{"compound": "Ni-doped Σ3 (112)[1-10] symmetric tilt grain boundary of fcc Rh", "system": "substituted for Rh, areal solute concentration 5.65 atoms/nm²", "method": "LDA + Landauer transport", "remark": "the same calculation in r2SCAN missed its lab check on pure metals' clean boundaries; the functionals differ widely on the added resistance; what a magnetic solute adds depends strongly on the functional; the functionals differ on the solute's moment; may not be converged; its magnetic state is unsure", "RA_↑ [fΩ m²]": 0.740, "specific resistance of the spin-down channel [fΩ m²]": 0.740}
{"compound": "β-Si3N4(0001) (6.0 NH2/nm², 6.0 NH/nm²)", "system": "C atom (in a molecule with no bond to the surface; bonded to N and 3 C; one of 2 alike) of intact adsorbed SiH2(NHtBu)2, at a coverage of 0.67/nm²", "method": "PBEsol ΔSCF on r²SCAN+rVV10 geometries", "remark": "not checked against measurements", "core-level C 1s binding-energy shift (relative to C bonded to N and 3 C in gaseous SiH2(NHtBu)2) [eV]": -1.12}
{"compound": "2H-WSe2 (P63/mmc) with C on 2.08% of the Se sites (6.7×10²⁰ cm⁻³)", "system": "bulk layered crystal, periodic array of neutral dopants, at the undoped r2SCAN+rVV10 lattice, no spin-orbit coupling", "method": "TASK on r²SCAN+rVV10 geometries", "remark": "not checked against measurements; the valence band edge is ill-defined", "calculated mean height above the valence band edge of the impurity band in the forbidden gap [eV]": 0.65, "calculated in-gap impurity band minimum (energy above the VBM) [eV]": 0.63, "calculated in-gap impurity band maximum above the valence band edge [eV]": 0.71, "filling factor of the impurity band within the energy gap [%]": 0.0, "degree of localisation on C of the impurity band in the gap [%]": 17, "weight on the first coordination shell of C of the impurity band (IB) within the bandgap [%]": 11}
{"compound": "amorphous In-Ga-O with In:Ga = 1:5", "system": "O atom (bonded to 3 Ga; 3.39 Å from the defect) at interstitial H (charge -1; as a hydroxyl; nearest metals Ga at 2.2 Å, Ga at 2.4 Å, In at 2.7 Å, In at 3.0 Å and Ga at 3.2 Å)", "method": "r2SCAN", "remark": "such values missed their lab check; a learned potential made the glass; metals trap two of the electrons, and in HSE06 such forms are almost never as stable as charge +1; includes a lasting rearrangement of the glass", "NQCC C_Q for ¹⁷O [MHz]": 5.37, "quadrupole asymmetry parameter η": 0.22}
{"compound": "magnesium oxide (MgO)", "system": "lithium at the magnesium position paired with lithium at the magnesium position (Li_Mg–Li_Mg), charge -1, spin 1/2, about C2v symmetry, nucleus: Mg with 6 O at 2.06 to 2.14 Å, 4.78 Å from the atom with the most spin, mean of 2 alike", "method": "r²SCAN on HSE06 geometries", "remark": "HSE06, which gave the structure, may spread the hole too far; the isotropic part lacks core polarization", "isotropic HFCC of magnesium-25 [MHz]": 0.57, "b(²⁵Mg) = (A∥ − a)/2 [MHz]": -0.13}
{"compound": "α-alumina", "space_group": "R-3c, No. 167", "system": "gold at the aluminum position (Au_Al), total magnetic moment 1 μB for q = -1 and 0 μB for q = -2", "method": "HSE06", "remark": "from an extrapolated curve; such barriers missed their lab check, and real ones can be far lower", "ΔEb for hole capture, q = -2 (classical, from potential energy curves along the configuration coordinate) [eV]": 1.62}
{"compound": "HZO (HfZrO4)", "space_group": "Pc, No. 7", "system": "tungsten at the hafnium position paired with a zirconium-site vacancy (W_Hf–V_Zr), polar orthorhombic phase, alternating Hf/Zr (001) layers, charge state -3, S = 1/2, approximately C1 symmetry", "method": "PBEsol on HSE06 geometries", "total spin population on the Hf atoms [electrons]": 0.01, "total spin population on the O atoms [electrons]": 0.24, "total spin population on the W atoms [electrons]": 0.69, "total spin population on the Zr atoms [electrons]": 0.06}
{"compound": "H_i in the interfacial region of SiO2 on Si(111)", "system": "distance to interface 1 = 3.4 Å, in a-SiO2, CN(O) = 1 at q = +1, CN(Si) = 1 at q = -1", "method": "HSE06", "remark": "one site in one model; includes a wider rearrangement of the stack; its rebonding leaves an atom further out short of a bond; this method missed its lab check; includes rebonding", "1D configuration coordinate offset ΔQ, charge states +1/-1 [amu^½ Å]": 15.5}
{"compound": "dissociation of adsorbed WOI3 into adsorbed WI3 and O on W(110)", "method": "optB88-vdW//rev-vdW-DF2", "remark": "this method puts whole depositions too far uphill; a bond is so stretched that an adsorbate may be little more than its pieces", "reaction energy for separately adsorbed reactants and products [eV]": -0.77}
{"compound": "reaction MoH2(EtCp)2* → MoH(EtCp)2* + H* on Mo(110) precovered with 9.1 NH per nm²", "system": "cell cross-section 1.75 nm^2", "method": "rev-vdW-DF2", "remark": "this method missed its lab check on clean surfaces' barriers; the layer rearranges into a higher form than its reference, and a lower one may exist; an adsorbate's ring lies on the surface, and has nearly left its metal; the layer has a lower arrangement that the search missed; the barrier may be far too high, as the path may not begin at the reactant's lowest pose", "barrier height from the adsorbed reactant to the transition state [eV]": 0.34}
{"compound": "monoclinic P21/c Hf0.5Zr0.5O2 co-doped with Zn (6.25%) and W (6.25%) on the cation sublattice", "system": "σ = 0, single SQS configuration, Hf14Zr14Zn2W2O64", "method": "LDA", "mean static relative permittivity at constant strain": 19.9, "smallest principal static relative permittivity, strain-clamped": 16.4, "intermediate principal low-frequency dielectric constant at constant strain, ionic plus electronic": 20.8, "largest principal static dielectric constant at fixed strain": 22.3}
{"compound": "bare diamond(100) with an (2×1) reconstruction of symmetric dimers", "system": "N atom (in C8H23HfN4; bonded to 2 C and Hf; N-C 1.45 to 1.46 Å, N-Hf 2.07 Å; one of 2 alike) of reacted Hf(NMe2)4 (split into C8H23HfN4 (on C) and H (on C)), at a coverage of 0.99/nm²", "method": "r²SCAN ΔSCF on r²SCAN+rVV10 geometries", "remark": "not checked against measurements; other products may be lower", "shift of the nitrogen 1s binding energy from that of nitrogen bonded to 2 C and one Hf in tetrakis(dimethylamino)hafnium vapour [eV]": -0.25, "N 1s binding-energy shift excluding final-state relaxation (reference: N bonded to 2 C and Hf in the gas-phase Hf(NMe2)4 precursor) [eV]": 1.08, "electronic relaxation contribution to the nitrogen 1s core-electron binding energy shift relative to N bound to 2 C and Hf in gas-phase Hf[N(CH3)2]4 [eV]": -1.33}
{"compound": "amorphous Ga-Zn-O with Ga:Zn = 2:1", "system": "O atom (bonded to 3 Ga and 1 Zn; 2.76 Å from the defect) at an O vacancy holding one H (charge +1; as H on metal; the missing O was bonded to 2 Ga and 2 Zn; nearest metals Ga at 1.7 Å, Ga at 2.2 Å, Zn at 2.5 Å, Zn at 2.5 Å and Zn at 2.9 Å)", "method": "r2SCAN", "remark": "such values missed their lab check; a learned potential made the glass", "NQCC C_Q for ¹⁷O [MHz]": -2.82, "quadrupole asymmetry parameter η": 0.44}
{"compound": "H interstitial near the interface between Al2O3 and In-terminated InP(001)", "system": "0.3 Å into the InP from interface 2, the lower cation-terminated (001) face of InP against Al2O3, bonded to 1 O at charge +1, bonded to 1 O at charge -1", "method": "HSE06", "remark": "one site in one model", "spin-only total magnetic moment of the supercell, charge state +1 [μB]": 0.00, "nearest-neighbor distance of the H atom, to O, charge state +1 [angstrom]": 0.962, "net atomic charge on the H atom from IAO population analysis, charge state +1 [e]": 0.38}
{"compound": "zinc telluride (ZnTe)", "space_group": "F-43m, No. 216", "system": "H_i at the Te-terminated core of the 30° Shockley partial, b = 1/6⟨112⟩, ξ ∥ ⟨110⟩, slip plane (111), lowest-energy core configuration found, one defect every 17.3 Å along the line", "method": "r2SCAN", "remark": "this method missed its lab check in Si; includes the potential of a charged line, which depends on the cell", "defect–dislocation interaction energy, attraction counted as positive, Fermi energy 0.44 eV above the valence band edge [eV]": 1.39, "defect–dislocation interaction energy, attraction counted as positive, Fermi energy 1.64 eV above the valence band edge [eV]": 0.13}
{"compound": "the reaction Ti(C6H6)2(g) + SiH3CH3(g) → TiSi(s) + 19/9 C6H6(g) + 2 H2(g) + 1/3 CH4(g)", "method": "r²SCAN+rVV10//rev-vdW-DF2", "remark": "this method missed its lab check, putting depositions too far uphill", "E_elec(products) − E_elec(reactants) [eV]": -1.06, "reaction free energy at 200 °C with each gas at 1 bar [eV]": -2.47, "reaction free energy at 300 °C with each gas at 1 bar [eV]": -2.74, "reaction free energy at 400 °C with each gas at 1 bar [eV]": -3.01}